At the DFT (PBEsol) level, Hf2Fe7 (space group C2/m) (+1.12% shear strain between [100] and [010]) shows a D(E) averaged from about 0.2 eV below to about 0.2 eV above EF of 0.992 states/eV per atom, a spin polarization ratio near the Fermi energy of -21.74 %, a largest on-site spin moment of 2.114 μB, a strain energy of 0.294 meV/atom and a stress in shear of 0.637 GPa.

According to SOGGA, tetragonal PdTl6 (space group P4/mmm) (at the lattice parameters of PdIn6) has a D(E) averaged from about 0.2 eV below to about 0.2 eV above EF of 0.503 states/eV per atom.

According to DFT-LDA, cubic CaCu (space group Pm-3m) has a D(E) averaged from about 0.2 eV below to about 0.2 eV above EF of 0.686 states/eV per atom and a ⟨vF⟩ of 6.377 10⁵ m/s.

According to r2SCAN meta-GGA, trigonal In2NBi (space group P3m1) (at the lattice parameters of In2NSb) has a D(E) averaged from about 0.2 eV below to about 0.2 eV above EF of 0.347 states/eV per atom.

According to DFT (PBEsol), HfZr4Zn5 (space group P4/mmm) (+0.8% uniaxial strain along [100]) has a D(E) averaged from about 0.2 eV below to about 0.2 eV above EF of 0.277 states/eV per atom, a strain energy of 0.263 meV/atom and a uniaxial tensile stress (negative in compression) of 0.565 GPa.

At the DFT-LDA level, orthorhombic Ta3Ir2PdGaAl2 (space group Amm2) shows a D(E) averaged from about 0.2 eV below to about 0.2 eV above EF of 0.465 states/eV per atom.

According to SOGGA, rhombohedral Fe2Co2Pd3 (space group R3m) has a D(E) averaged from about 0.2 eV below to about 0.2 eV above EF of 1.144 states/eV per atom, a spin polarization ratio near the Fermi energy of -66.33 % and a largest on-site spin moment of 2.792 μB.

According to DFT (PBEsol), tetragonal PdAlSn (space group P4mm) (at p = 4 GPa) has a D(E) averaged from about 0.2 eV below to about 0.2 eV above EF of 0.389 states/eV per atom.

At the r2SCAN meta-GGA level, trigonal Pd7Au2 (space group P-31m) shows a D(E) averaged from about 0.2 eV below to about 0.2 eV above EF of 1.540 states/eV per atom.

At the MS-PBEl level, tetragonal Ni4PtAl5 (space group P4/mmm) shows a D(E) averaged from about 0.2 eV below to about 0.2 eV above EF of 0.403 states/eV per atom.

At the r2SCAN+SOC level, Hf2WAl2Ga (space group C2/m) (+4.5% shear strain between [001] and [010]) shows a D(E) averaged from about 0.2 eV below to about 0.2 eV above EF of 0.558 states/eV per atom.

According to r2SCAN meta-GGA, Ru4Cu3Ag2 (space group Imm2) has a D(E) averaged from about 0.2 eV below to about 0.2 eV above EF of 0.910 states/eV per atom.

According to r2SCAN meta-GGA, tetragonal Zr2FeIr2CoAl2 (space group P-4m2) (under uniaxial strain of +0.5% in the [001] direction) has a D(E) averaged from about 0.2 eV below to about 0.2 eV above EF of 0.171 states/eV per atom, a spin polarization ratio near the Fermi energy of 60.36 %, a largest on-site spin moment of 1.402 μB, a strain energy of 0.305 meV/atom and a uniaxial tensile stress (negative in compression) of 1.174 GPa.

At the DFT (PBEsol) level, Cr4Zn2CS (space group P-3m1) (remark: not the ground state) shows a D(E) averaged from about 0.2 eV below to about 0.2 eV above EF of 0.879 states/eV per atom, a spin polarization ratio near the Fermi energy of 16.40 %, a GH of 103.6 GPa, an aggregate Young's modulus Y (VRH) of 258.5 GPa, a C11 of 290.1 GPa and a C12 of 61.55 GPa.

According to r2SCAN meta-GGA, tetragonal Ni5Ag4 (space group I4/m) has a D(E) averaged from about 0.2 eV below to about 0.2 eV above EF of 0.786 states/eV per atom, a spin polarization ratio near the Fermi energy of -63.05 % and a largest on-site spin moment of 0.762 μB.

According to AM05, tetragonal Ag9Cu (space group P4/m) (biaxial ε∥ = +3%, (100) plane) has a D(E) averaged from about 0.2 eV below to about 0.2 eV above EF of 0.269 states/eV per atom.

According to DFT (PBEsol), monoclinic Ta2Nb2C5 (space group Cm) has a D(E) averaged from about 0.2 eV below to about 0.2 eV above EF of 0.410 states/eV per atom.

According to HSE06 hybrid DFT, LaPd4Zn (space group Cmmm) has a D(E) averaged from about 0.2 eV below to about 0.2 eV above EF of 0.251 states/eV per atom.

According to DFT (PBEsol), PbCoS2 (space group P4/nmm) has a D(E) averaged from about 0.2 eV below to about 0.2 eV above EF of 0.614 states/eV per atom, a spin polarization ratio near the Fermi energy of -1.82 % and a largest on-site spin moment of 0.136 μB.

At the HSE06 hybrid DFT level, rhombohedral BaAu4Sb2 (space group R-3m) shows a D(E) averaged from about 0.2 eV below to about 0.2 eV above EF of 0.181 states/eV per atom.

At the rev-vdW-DF2 level, tetragonal Nb4CrMoB4 (space group P4/m) shows a D(E) averaged from about 0.2 eV below to about 0.2 eV above EF of 0.341 states/eV per atom.

At the DFT-LDA level, Te3Se4 (space group C2/m) (at 4.5 GPa) (remark: doubtful: it relaxed to a cell whose proportions differ from the given one's by over 8%) shows a D(E) averaged from about 0.2 eV below to about 0.2 eV above EF of 0.433 states/eV per atom.

According to DFT (PBEsol), hexagonal Nb4PbGaC2 (space group P-6m2) has a D(E) averaged from about 0.2 eV below to about 0.2 eV above EF of 0.455 states/eV per atom.

According to DFT-LDA, trigonal VWSiC3 (space group P3m1) has a D(E) averaged from about 0.2 eV below to about 0.2 eV above EF of 0.464 states/eV per atom.